{"formula": "Cl-covered Rh(111) at a coverage of 16.1 Cl atoms/nm², starting from the clean surface", "case": "removal of one surface atom as RhCl2(g), 0.75 nm² surface cell", "xc": "rev-vdW-DF2//r2SCAN+rVV10", "remark": "not checked against measurements; a rebuilt layer, which a real surface needn't reach; an upper bound; r2SCAN+rVV10's magnetism here may be an artefact", "ΔE_removal at the most favorable site found, with any ligands drawn from the surface [eV]": 3.11}
{"formula": "(0001) surface of α-quartz SiO₂ with 9.7 F per nm², then 4.2 HF per nm² adsorbed", "case": "removal of one surface atom as H2O(g), 1.44 nm² surface cell", "xc": "RPBE//r2SCAN+rVV10", "remark": "not checked against measurements; a rebuilt layer, which a real surface needn't reach; an upper bound", "ΔE_removal at the most favorable site found, with any ligands drawn from the surface [eV]": 0.46}
{"formula": "1L-MoS₂ after adsorption of 8.6 Cl/nm²", "case": "removal of one surface atom as SCl(g), 1.40 nm² surface cell", "xc": "RPBE//r2SCAN+rVV10", "remark": "not checked against measurements; a rebuilt layer, which a real surface needn't reach; an upper bound", "ΔE_removal at the most favorable site found, with any ligands drawn from the surface [eV]": 2.09}
{"formula": "F-covered W(100) at a coverage of 7.5 F atoms/nm², starting from the clean surface", "case": "removal of one surface atom as WF4(g), 0.80 nm² surface cell", "xc": "RPBE//r2SCAN+rVV10", "remark": "not checked against measurements; an upper bound; r2SCAN+rVV10's magnetism here may be an artefact", "ΔE_removal at the most favorable site found, with any ligands drawn from the surface [eV]": 6.60}